First-principles data

## Ga6P3Sb2As (space group C2), (100) surface, 18.4 Å film
r2SCAN results
calculated VBM–CBM gap: 1.00 eV

## Mo2STe3 (space group #156), point defect As_Te (site 3 of 3), 1 out of 12
r2SCAN+rVV10 results
substitution energy E_sub: 0.33 eV

## YAl2Si2(11-20) (space group #164), 10.4 Å thick
RPBE results
remark: doubtful: it includes the strain energy of another functional's geometry
E_surf: 0.94 J/m²

## B2 FeAl(110), 8.0 Å thick
PW91 results
WF: 4.53 eV

## LiGaAsI(11-20) (space group #160), 6.2 Å thick
PBE results
E_vac − E_CBM: 4.10 eV

## PbSiC2(11-20) (space group #156), 6.8 Å thick
HSE06 results
remark: doubtful: the step to a band edge, which was taken from another method's bands, may not hold here
calculated VBM–CBM gap: 0.61 eV

## L10 NiFe(110) (space group #123), 5.3 Å thick
LDA results
remark: doubtful
spin polarisation near the Fermi level: -56.49 %

## In2SeS (space group #164), nanosheet, 2-layer slab
HSE06@PBE results
VBM depth below vacuum: 6.22 eV

## Zr4PtPd3Si4 (space group Pm)
PBE results
ΔEf: -1.06 eV per atom

## Hf2PtNiGe2 (space group #115), neutral point defect Pt_Hf, 24-atom supercell, referenced to the pure elements
r2SCAN results
defect formation energy: 4.32 eV

## TaNbN (space group P31m), O substituting for N (site 2 of 2), 1 in 9
LDA results
DOS within ~0.4 eV of EF: 0.441 states/eV per atom

## 1T-SnSe2, nanosheet, 3-layer slab
PBE+D3(BJ) results
cleavage energy: 0.38 J/m²

## In2Al3As5 (space group Imm2)
PET-OMAD-S+D3(BJ) (machine-learned potential) results
volume: 24.1 Å3/atom

## Mg2AlNbO6 (space group #146)
PBE results
ΔEf: -2.81 eV per atom

## HfO2(001) (space group #61), 10.1 Å thick
PBEsol results
VBM depth below vacuum: 7.29 eV

## YScSi2O7 (space group #5), neutral point defect V_Si, calculated in a cell of 33 atoms
LDA results
total magnetization of the cell: 0.000 μB
largest local spin magnetic moment μ_spin: 0.000 μB

## Mg3ZnSe3S (space group Cm)
GLLB-SC results
calculated VBM–CBM gap: 3.94 eV

## InAl5N6 (space group Cm), Mg substituting for Al (site 5 of 5), 1 in 15
r2SCAN results
unit-cell edge length a: 11.69 Å
b lattice parameter: 3.172 Å
c lattice constant: 7.556 Å
average of the 4 shortest interatomic distances from the doping site: 2.064 Å
relative variation of the volume per atom: 1.160 %

## HfSiO4(110) (space group #216), 8.7 Å thick
r2SCAN results
VBM depth below vacuum: 6.02 eV

## WMoSe4 (space group Pmmn), sheet, 1 layer
PBE+D3(BJ) results
remark: doubtful
CBM effective mass: 0.68 m_0

## AlYO3(11-20) (space group #156), 5.0 Å thick
LDA results
E_vac − E_CBM: 2.97 eV

## D022 TiAl3(100), 3.8 Å thick
PBEsol results
E_surf: 1.94 J/m²

## TiVO4 (space group Pmc21)
LAK results
DOS within ~0.4 eV of EF: 0.116 states/eV per atom
spin polarisation near the Fermi level: 98.86 %
largest local spin magnetic moment μ_spin: 1.054 μB

## InGaS3 (space group R3c), (11-20) surface, 9.5 Å film
optB88-vdW results
remark: doubtful: it includes the strain energy of another functional's geometry
E_surf: 0.50 J/m²